Calculated properties

Compound & Space group & Functional & Remark & D$_{calc}$ [g/cc] & experimental value \\
\hline
AlMn$_{6}$Ge & P4/mmm & r2SCAN & - & 6.39 & - \\
MoTe2 & Cmce & r2SCAN+rVV10 & - & 7.39 & MoTe2 (hexagonal, P63/mmc): density 7.7 g/cm³ (298 K) \\
OsLa$_{6}$CaI$_{12}$ & R$\bar{3}$ & r2SCAN+rVV10 & - & 5.17 & - \\
TaCoLaBaO$_{6}$ & Cm & r2SCAN+U & - & 7.67 & - \\
YAu2Zn2Ga2 & R-3m & r2SCAN & - & 9.82 & - \\
MgSe & R$\bar{3}$m & r2SCAN+rVV10 & elastically unstable & 2.95 & MgSe (cubic): density 4.2 g/cm³ \\
Co$_{4}$YB & P6/mmm & r2SCAN & - & 7.54 & - \\
Au$_{4}$Y$_{3}$La$_{3}$ & Amm2 & r2SCAN & elastically unstable & 8.88 & - \\
ZnCa$_{11}$Sb$_{9}$ & Iba2 & r2SCAN+rVV10 & - & 4.39 & - \\
Sn$_{2}$AuAgSr & I$\bar{4}$m2 & r2SCAN & - & 8.20 & - \\
RuFeHfSc & P4mm & r2SCAN & - & 9.61 & - \\
RhNiO$_{4}$ & I4$_{1}$md & r2SCAN+U & - & 6.36 & - \\
Bi$_{2}$O$_{2}$Se & C2/c & r2SCAN+rVV10 & - & 8.93 & - \\
GaCo$_{4}$S$_{8}$ & F$\bar{4}$3m & r2SCAN & - & 4.31 & - \\
Zr$_{5}$CaBa$_{4}$O$_{15}$ & I$\bar{4}$2m & r2SCAN & - & 5.88 & - \\
ZrLaGe & P4/nmm & r2SCAN & - & 6.45 & - \\